Computed values

D022 niobium trialuminide; PBE; frequency of the lowest Γ-point optical mode (negative values denote imaginary frequencies): 170.0 cm^-1
scandium gallium aluminum oxide Sc2GaAlO6 (space group No. 146); SevenNet-0+D3(BJ) (machine-learned potential); frequency of the lowest Γ-point optical mode (negative values denote imaginary frequencies): 177.7 cm^-1
Na6GaAlF12 (space group R-3m); PET-MAD-S 1.6 (machine-learned potential); frequency of the lowest Γ-point optical mode (negative values denote imaginary frequencies): -135.9 cm^-1
ZrPt3S4Se4 (space group P2/m); rVV10; frequency of the lowest Γ-point optical mode (negative values denote imaginary frequencies): -109.0 cm^-1
GaAl2 intermetallic (space group No. 139); PBEsol; frequency of the lowest Γ-point optical mode (negative values denote imaginary frequencies): 84.13 cm^-1
chalcopyrite ZnSnAs2 (space group I-42d), at 1.5 GPa; PET-OMat-S (machine-learned potential); frequency of the lowest Γ-point optical mode (negative values denote imaginary frequencies): 54.66 cm^-1
YPtSb (space group F-43m); PET-OMat-S (machine-learned potential); frequency of the lowest Γ-point optical mode (negative values denote imaginary frequencies): 122.2 cm^-1
HgZnSSe (space group No. 160), uniaxially strained by -3.6% along [0001], zero transverse strain; LDA; frequency of the lowest Γ-point optical mode (negative values denote imaginary frequencies): -33.41 cm^-1
sulphur (space group No. 152); PBE+D3(BJ); frequency of the lowest Γ-point optical mode (negative values denote imaginary frequencies): 126.5 cm^-1
LiCu2 intermetallic (space group No. 164); PET-OMAD-S (machine-learned potential); frequency of the lowest Γ-point optical mode (negative values denote imaginary frequencies): 85.95 cm^-1
zinc-blende AlP (space group F-43m), -1.5% uniaxial strain along [110]; PBEsol; frequency of the lowest Γ-point optical mode (negative values denote imaginary frequencies): 437.6 cm^-1; direction-averaged optical dielectric constant: 8.298; mean long-wavelength refractive index: 2.881 [expt.: unstrained AlP (cubic, F-43m): electronic permittivity = 7.4; unstrained AlP (zincblende, F-43m): refractive index = 3.1]
SiGe (space group No. 1), pressurized to 10 GPa; r²SCAN; frequency of the lowest Γ-point optical mode (negative values denote imaginary frequencies): 92.70 cm^-1
Pb2YNbO6 (space group Fm-3m); PBEsol; frequency of the lowest Γ-point optical mode (negative values denote imaginary frequencies): -195.5 cm^-1
hcp titanium, +2.4% (0001) biaxial strain; GFN1-xTB (tight binding); frequency of the lowest Γ-point optical mode (negative values denote imaginary frequencies): 156.1 cm^-1
tungsten tin selenide WSnSe4 (space group No. 187); LDA; frequency of the lowest Γ-point optical mode (negative values denote imaginary frequencies): 25.61 cm^-1
NbRuO4 (space group Cmmm); PET-OMat-S (machine-learned potential); frequency of the lowest Γ-point optical mode (negative values denote imaginary frequencies): -84.64 cm^-1
Al3As2Sb (space group No. 44); rev-vdW-DF2; frequency of the lowest Γ-point optical mode (negative values denote imaginary frequencies): 74.31 cm^-1
anatase-type ZrO2 (space group I41/amd), +1% biaxial strain in the (001) plane; r²SCAN; frequency of the lowest Γ-point optical mode (negative values denote imaginary frequencies): 141.1 cm^-1; direction-averaged optical dielectric constant: 4.130; mean long-wavelength refractive index: 2.032; ne − no: -0.033 [expt.: unstrained ZrO2 (phase not stated): electronic permittivity = 4.8 (from refractive index squared), refractive index = 2.2 (average index), size of the birefringence = 0.07]
1T-SnSe2 (space group P-3m1), +2% uniaxial strain along [1-100]; PET-MAD-S 1.6+D3(BJ) (machine-learned potential); frequency of the lowest Γ-point optical mode (negative values denote imaginary frequencies): 115.7 cm^-1
NiFe9 intermetallic (space group No. 187); MACE-MPA-0 (machine-learned potential); frequency of the lowest Γ-point optical mode (negative values denote imaginary frequencies): 29.73 cm^-1
TaCu2Al intermetallic (space group No. 99); PBE; frequency of the lowest Γ-point optical mode (negative values denote imaginary frequencies): 117.4 cm^-1
w-boron nitride, +2.4% (0001) biaxial strain; r²SCAN; frequency of the lowest Γ-point optical mode (negative values denote imaginary frequencies): 482.2 cm^-1
gallium antimonide GaSb2 (space group No. 205); PBE; frequency of the lowest Γ-point optical mode (negative values denote imaginary frequencies): 28.12 cm^-1
PbZr3O4F6 (space group No. 225), pressurized to 16 GPa; PET-OMAD-S (machine-learned potential); frequency of the lowest Γ-point optical mode (negative values denote imaginary frequencies): 72.47 cm^-1